{"formula": "Pt4Cu", "sg": "I4/m", "xc": "DFT-PBEsol", "bulk modulus [GPa]": 264}
{"formula": "Ti₃CAs", "sg": "Cmcm, No. 63", "xc": "PET-MAD-S 1.6 (machine-learned potential)", "bulk modulus [GPa]": 145}
{"formula": "Hf₃Ru₂NiGa₂Al", "sg": "Amm2, No. 38", "xc": "PET-OMat-S (machine-learned potential)", "bulk modulus [GPa]": 150}
{"formula": "Ta₄GaTeSe₃S₄", "sg": "R3m, No. 160", "xc": "DFT-PBEsol", "bulk modulus [GPa]": 73}
{"formula": "Pt₆Ni₅Zn intermetallic", "sg": "Immm, No. 71", "xc": "PET-OMat-S (machine-learned potential)", "bulk modulus [GPa]": 203}
{"formula": "In4Ga3As4Sb3", "sg": "R3m", "xc": "DFT-PBEsol", "bulk modulus [GPa]": 52}
{"formula": "EuHCl", "sg": "P4/nmm", "xc": "DFT-PBEsol", "bulk modulus [GPa]": 48}
{"formula": "Pb8Te7Se", "sg": "Fmm2", "xc": "PET-OMAD-S (machine-learned potential)", "bulk modulus [GPa]": 39}